DFT results

With r2SCAN+rVV10 with HSE06 band edges, we obtain for a chlorine-on-oxygen substitution in Pd(IO3)2 (Pbca) (site 8c at 0.12 0.68 0.61, in equilibrium with the phases into which the crystal would decompose) an energy of defect formation with the Fermi level at the gap centre of 2.21 eV.
With r2SCAN with HSE06 band edges, we obtain for a zinc vacancy in ZrCuSiAs-type LaZnAsO (in the growth that favours it most) an energy of defect formation with the Fermi level at the gap centre of 0.16 eV.
With r2SCAN with HSE06 band edges, we obtain for a zinc vacancy in Mg3ZnO4 (P4/mmm) (in the growth that favours it most) (remark: further charges may be stable) an energy of defect formation with the Fermi level at the gap centre of 0.26 eV.
With r2SCAN with HSE06 band edges, we obtain for interstitial sodium in β-Ga2O3 (C2/m) (in the growth that favours it most) an energy of defect formation with the Fermi level at the gap centre of 1.57 eV.
With r2SCAN+rVV10 with HSE06 band edges, we obtain for an indium-on-tin substitution in CaSn2F6 (P-1) (site 2i at 0.49 0.24 0.13, in the growth that favours it most) an energy of defect formation with the Fermi level at the gap centre of 0.75 eV.
With r2SCAN with HSE06 band edges, we obtain for S vacancy in Cd3BeS4 (P-43m) (in the growth that favours it most) an energy of defect formation with the Fermi level at the gap centre of 0.73 eV.
With r2SCAN with HSE06 band edges, we obtain for an aluminum-on-beryllium substitution in ZnBe2Se3 (Cc) (site 4a at 0.0 0.25 0.5, in the growth that favours it most) (remark: further charges may be stable) an energy of defect formation with the Fermi level at the gap centre of 0.29 eV.
Calculations on Se on Sb's site in Hf2ZrPt4Sb4 (I-42m) (site 4c at 0 0.5 0, in the growth that favours it most) with r2SCAN with HSE06 band edges (remark: further charges may be stable) yield an energy of defect formation with the Fermi level at the gap centre of 1.79 eV.
Calculations on a ruthenium-on-zinc substitution in sphalerite ZnSe (in the growth that favours it most) with r2SCAN with HSE06 band edges yield an energy of defect formation with the Fermi level at the gap centre of 2.48 eV.
Calculations on an arsenic vacancy in CdGaAsS (R3m) (in the growth that favours it most) with r2SCAN with HSE06 band edges (remark: further charges may be stable) yield an energy of defect formation with the Fermi level at the gap centre of 2.50 eV.
With r2SCAN with HSE06 band edges, we obtain for interstitial calcium in CaBi2O4 (C2/c) (in the growth that favours it most) (remark: further charges may be stable) an energy of defect formation with the Fermi level at the gap centre of 1.71 eV.
With r2SCAN+rVV10 with HSE06 band edges, we obtain for a tellurium-on-gallium antisite in Ga2TeSe2 (I4_1md) (in the growth that favours it most) (remark: further charges may be stable; From another starting structure this defect rearranged the whole cell, so a lower form exists, its energies are upper limits, and its levels may be wrong) an energy of defect formation with the Fermi level at the gap centre of 1.59 eV.
Calculations on Sb vacancy in RbSbS2 (P-1) (site 2i at 0.31 0.42 0.85, in the growth that favours it most) with r2SCAN+rVV10 with HSE06 band edges (remark: further charges may be stable) yield an energy of defect formation with the Fermi level at the gap centre of 0.90 eV.
Calculations on Ni on W's site in 3R-WSe2 (R3m) (in the growth that favours it most) with r2SCAN+rVV10 with HSE06 band edges yield an energy of defect formation with the Fermi level at the gap centre of 2.39 eV.
With r2SCAN+rVV10 with HSE06 band edges, we obtain for a tellurium vacancy in Ba6Te3SeS2 (C2/m) (site 2a at 0 0 0, in the growth that favours it most) (remark: further charges may be stable) an energy of defect formation with the Fermi level at the gap centre of -0.93 eV.
Calculations on a carbon-on-antimony substitution in K6Na3GaSb4 (P6_3/mmc) (site 6h at 0.48 0.96 0.25, in the growth that favours it most) with r2SCAN+rVV10 with HSE06 band edges yield an energy of defect formation with the Fermi level at the gap centre of 4.03 eV.